First-principles data

Q: What does HSE give for Nb on Hf's site next to Y on Hf's site in monoclinic HfO2 (space group P21/c) (charge +1, spin 1/2, about C1 symmetry, nucleus: O with 1 Nb at 1.88 Å, 1 Hf at 2.20 Å and 1 Y at 2.23 Å, 2.88 Å from the atom with the most spin)?
A: The a_iso(¹⁷O) is -3.73 MHz, the anisotropic ¹⁷O hyperfine coupling constant b (A∥ = a + 2b) is -3.29 MHz, the quadrupolar coupling constant χ of oxygen-17 is -0.82 MHz, the EFG asymmetry parameter η is 0.73, the spin-up minus spin-down electron count in the atom's Voronoi cell is 0.017 electrons and the s-projected spin magnetization within the atom's PAW sphere is 0.001 electrons.